* Pt3 Ru1 Y4 [P4/mmm, #123], point defect La_Y (14-fold site), 1 in 16: PET-MAD-S 1.6 (machine-learned potential) substitution energy E_sub 0.47 eV